formula & symmetry & theory & result \\
\hline
Ti₂NbCN₂ & P3m1 & SevenNet-l3i5 (machine-learned potential) & elastic constant C44 159.9 GPa; VRH Poisson's ratio 0.288; aggregate compressional wave velocity VP 8.786 km/s; transverse sound velocity vt of the polycrystalline aggregate 4.791 km/s; elastic Debye temperature θD 731.9 K \\
NaAg₄P₂ & R3̄m & GGA-PBEsol & average volume per atom 18.5 Å^3/atom \\
Hf₆MoGa₂ & P6̄2m & PET-OMat-S (machine-learned potential) & formation enthalpy -0.22 eV atom⁻¹ \\
ordered In₀.₇₅Ga₀.₂₅Te₀.₅Se₀.₅ & P3m1 & PBE+D3(BJ) & average volume per atom 31.1 Å^3/atom \\